Calculated properties

Q: What does r2SCAN+rVV10 give for a C atom (in C2H6In; bonded to 3 H and In; C-In 2.14 Å) of the adsorbed product of the step O-H* + InMe3 → O-InMe2* + CH4 on Al₂O₃ (amorphous, 7.2 surface OH per nm²) (coverage 0.90 per nm²) (remark: one small patch, and a learned potential made the glass; the surface is metastable, as it has a lower form; the product may have lower forms)?
A: The bonded C–H distance is 1.09 Å and the vertical offset Δz from the highest non-H atom of the pre-adsorption surface is 0.2 Å.

Q: What does DFT (r2SCAN) give for interstitial C at the C core of the 90° Shockley partial in SiC (silicon carbide) (space group F4̄3m) (Burgers vector 1/6⟨112⟩, line along ⟨110⟩, glide plane (111), core structure: glide set, with the double-period reconstruction, one defect per 12.3 Å of line) (remark: this method missed its lab check in Si)?
A: The dislocation binding energy for a Fermi level 0.52 eV above the valence band maximum, positive if attractive is 4.63 eV and the dislocation binding energy for a Fermi level 1.72 eV above the valence band maximum, positive if attractive is 5.67 eV.